- HgRb2S2 (#55): r2SCAN+rVV10 D_calc 4.53 g/cc, decomposition energy (negative if stable) -55 meV/atom, cohesive energy per atom 2.72 eV atom⁻¹
- Li2HgSnTe4 (I-42m): r2SCAN+rVV10 D_calc 5.43 g/cc, decomposition energy (negative if stable) 7 meV/atom, cohesive energy per atom 2.73 eV atom⁻¹
- Th4PdZn (I422): DFT-r2SCAN D_calc 11.44 g/cc, decomposition energy (negative if stable) 6 meV/atom, cohesive energy per atom 5.22 eV atom⁻¹, density of states at the Fermi level 1.15 per eV per atom
- Ni2PdSi (#140): DFT-PBE D_calc 8.56 g/cc, decomposition energy (negative if stable) 71 meV/atom, cohesive energy per atom 4.88 eV atom⁻¹, density of states at the Fermi level 0.28 per eV per atom
- ordered Cs0.5Rb0.5PbF3 (#26): DFT-r2SCAN D_calc 5.81 g/cc, cohesive energy per atom 3.93 eV atom⁻¹
- Al2B3NO6 (#186): DFT-r2SCAN D_calc 3.23 g/cc, decomposition energy (negative if stable) 145 meV/atom, cohesive energy per atom 6.51 eV atom⁻¹
- NaGaO2 (R-3m): DFT-r2SCAN D_calc 5.04 g/cc [experimental value: NaGaO2 (β-NaFeO2 type, Pna21): density 3.91 g/cm³]
- IrPdSc2 (#225): DFT-r2SCAN D_calc 9.41 g/cc, decomposition energy (negative if stable) -17 meV/atom, cohesive energy per atom 5.86 eV atom⁻¹, density of states at the Fermi level 0.47 per eV per atom
- I6Ra2Sr (#139): r2SCAN+rVV10 D_calc 5.08 g/cc, decomposition energy (negative if stable) 53 meV/atom, cohesive energy per atom 3.53 eV atom⁻¹
- Ga2SeTe2 (#9): r2SCAN+rVV10 D_calc 5.36 g/cc, decomposition energy (negative if stable) 9 meV/atom, cohesive energy per atom 3.24 eV atom⁻¹
- Br2InTl (#59): optB86b-vdW D_calc 6.08 g/cc, decomposition energy (negative if stable) 8 meV/atom
- Ba2Cs2SnTe (#26), no spin: DFT-r2SCAN D_calc 4.34 g/cc, cohesive energy per atom 2.75 eV atom⁻¹
- HfSZr (#164): DFT-r2SCAN D_calc 8.39 g/cc, cohesive energy per atom 6.20 eV atom⁻¹, density of states at the Fermi level 0.356 per eV per atom
- CrSBr (chromium sulfur bromide) (#131): DFT-r2SCAN D_calc 4.18 g/cc, decomposition energy (negative if stable) 35 meV/atom, cohesive energy per atom 3.63 eV atom⁻¹ [experimental value: CrSBr (Pmmn): density 4.099 g/cm³ (single crystal, 294 K, X-ray density, single-crystal X-ray diffraction)]
- Zr2HS3Br3 (Cm): r2SCAN+rVV10 D_calc 3.84 g/cc, decomposition energy (negative if stable) 11 meV/atom, cohesive energy per atom 4.53 eV atom⁻¹
- ordered PbI0.5BrCl0.5 (#31): r2SCAN+rVV10 D_calc 6.66 g/cc, decomposition energy (negative if stable) 12 meV/atom, cohesive energy per atom 3.06 eV atom⁻¹
- Ba2Na2OPo2 (#139): r2SCAN+rVV10 D_calc 5.75 g/cc, decomposition energy (negative if stable) 29 meV/atom, cohesive energy per atom 3.81 eV atom⁻¹
- MoSe4Ta (#6): r2SCAN+rVV10 D_calc 7.72 g/cc, decomposition energy (negative if stable) 13 meV/atom, cohesive energy per atom 5.03 eV atom⁻¹, density of states at the Fermi level 0.45 per eV per atom
- BaHf2O5 (#65): DFT-r2SCAN D_calc 8.46 g/cc, decomposition energy (negative if stable) 100 meV/atom, cohesive energy per atom 7.23 eV atom⁻¹
- Hg2MoO4·H2O (#2): r2SCAN+D4 D_calc 6.62 g/cc
- antiperovskite OSnSr3: DFT-r2SCAN D_calc 4.84 g/cc, decomposition energy (negative if stable) -55 meV/atom, cohesive energy per atom 3.98 eV atom⁻¹, density of states at the Fermi level 0.00 per eV per atom [experimental value: density 4.78 g/cm³ (perovskite type)]
- Hg2InSe3I (P1): r2SCAN+rVV10 D_calc 6.79 g/cc, decomposition energy (negative if stable) 25 meV/atom, cohesive energy per atom 2.38 eV atom⁻¹
- YZnSi (P-6m2): DFT-r2SCAN D_calc 5.15 g/cc, decomposition energy (negative if stable) -44 meV/atom, cohesive energy per atom 4.14 eV atom⁻¹, density of states at the Fermi level 0.39 per eV per atom
- La4Ga3 (I-43d): DFT-r2SCAN D_calc 6.14 g/cc, decomposition energy (negative if stable) 78 meV/atom, cohesive energy per atom 4.00 eV atom⁻¹, density of states at the Fermi level 0.86 per eV per atom